DFT results

| crystal | system | method | remark | result |
|---|---|---|---|---|
| CH3CH2CH2 adsorbed on Si-terminated ZrSi2(021) (axes c < a < b) | - | rev-vdW-DF2 | - | shortest C-Si distance (adsorbate C, surface Si) 1.94 Å; shortest C-Zr distance (adsorbate C, surface Zr) 2.82 Å; shortest H-Zr distance (adsorbate H, surface Zr) 2.23 Å; intramolecular C–C bond length of the adsorbed species 1.53 Å |
| CH3 adsorbed on Si-terminated CoSi2(111) precovered with 5.4 CH3 per nm² | supercell area of 1.12 nm² | rev-vdW-DF2 | the surface itself rearranges; the layer rearranges into a lower form than its reference | shortest C-Si distance (adsorbate C, surface Si) 1.90 Å; carbon–hydrogen bond length in the adsorbate 1.10 Å |
| surface-bound CHCHC(C)CHCH on (210)-oriented HfSi (silicon termination, axial lengths b < c < a) | - | rev-vdW-DF2 | - | shortest C-Si distance (adsorbate C, surface Si) 1.87 Å; shortest C-Hf distance (adsorbate C, surface Hf) 2.07 Å; maximum C–C bond distance in the adsorbate 1.47 Å |
| CH₂ on Si-terminated C54 TiSi₂(111) with preadsorbed CH₃ (10.3 nm⁻²) | supercell area of 1.36 nm² | rev-vdW-DF2 | the surface itself rearranges; the layer rearranges into a higher form than its reference, and a lower one may exist; an adsorbed state may be short-lived; the layer has a lower arrangement that the search missed; may include a further rebuilding of the surface | shortest C-Si distance (adsorbate C, surface Si) 1.93 Å; shortest C-Ti distance (adsorbate C, surface Ti) 2.19 Å; shortest H-Ti distance (adsorbate H, surface Ti) 2.01 Å; d_max(C-H) within the adsorbate 1.13 Å |
| ring fragment cyclo[C(CHCH₂)CHCHCHCH] on Ni/Si-terminated NiSi(010), axes b < a < c | - | rev-vdW-DF2 | - | shortest C-Si distance (adsorbate C, surface Si) 1.94 Å; shortest C-Ni distance (adsorbate C, surface Ni) 2.17 Å; maximum C–C bond distance in the adsorbate 1.53 Å |